Simulation summary

At the r2SCAN-D4//ωB97X-D3(BJ) level, the gas-phase dissociative electron attachment e⁻ + MeSO3H → CH3SO2⁻ + OH (parent molecule: methanesulfonic acid) (remark: not checked against measurements) shows a thermodynamic energy threshold E$_{thr}$ at 0 K of 1.34 eV. According to B2GP-PLYP-D3(BJ)//ωB97X-D3(BJ), the gas-phase dissociative ionization e⁻ + Hacnac → acnac + H⁺ + 2 e⁻ (parent molecule: 4-methylamino-3-penten-2-one, acnac: the neutral radical of the 4-methylamino-3-penten-2-onato ligand) (remark: this method's mean absolute error is over its lab check's limit) has a thermodynamic energy threshold E$_{thr}$ at 0 K of 17.70 eV. At the CCSD(T)//ωB97X-D3(BJ) level, the gas-phase dissociative ionization e⁻ + ZrH3Cl → ZrH3⁺ + Cl + 2 e⁻ (remark: not checked against measurements) shows a thermodynamic energy threshold E$_{thr}$ at 0 K of 12.72 eV. At the ωB97M-V//ωB97X-D3(BJ) level, the gas-phase ion-pair formation e⁻ + Zn(dmae) → Zn⁺ + dmae⁻ + e⁻ (dmae: 2-dimethylaminoethoxo) (remark: not checked against measurements) shows a thermodynamic energy threshold E$_{thr}$ at 0 K of 9.31 eV.